Simulation summary

At the r²SCAN level, Co<sub>3</sub>C<sub>2</sub> (No. 62) shows an E<sub>form</sub> of 0.4 eV per atom.

At the r2SCAN+DMFT at 600 K with a fixed double counting level, SmCr<sub>2</sub>Si<sub>2</sub> (No. 123) (remark: 4f levels left out) shows a share of the density of states projected onto magnetic ions at the poorer gap edge in dynamical mean-field theory (0 if there is no gap or a wide band sets it) of 0.00 %.

At the PBEsol+DMFT at 600 K level, Mg3Mn2O5 (R-3m) shows a share of the density of states projected onto magnetic ions at the poorer gap edge in dynamical mean-field theory (0 if there is no gap or a wide band sets it) of 0.00 %.

According to r²SCAN, ZrPdB (No. 5) has a magnetization M of 0.0 μB per atom.

According to SCAN, BiNbO<sub>4</sub> (bismuth niobate) (No. 36) has a density of 5.59 g/cc. Measurements on BiNbO4 (phase not stated) find a density of 7.297 g/cm³ (from XRD lattice parameters).

According to r2SCAN+DMFT at 600 K with J = 0.82 eV and a fixed double counting, Mn<sub>3</sub>B<sub>4</sub> (No. 71) (j: 0.82, double counting: fixed, bands: r2scan, kelvin: 600) has a share of the density of states projected onto magnetic ions at the poorer gap edge in dynamical mean-field theory (0 if there is no gap or a wide band sets it) of 0.00 %.

At the r²SCAN level, MgB<sub>2</sub>C<sub>4</sub> (001) (No. 15) shows a surface energy γ of 1.3 J m-2.

According to r²SCAN, Ba<sub>2</sub>Bi<sub>2</sub>OSe<sub>4</sub> (No. 12) has an E<sub>form</sub> of -1.5 eV per atom.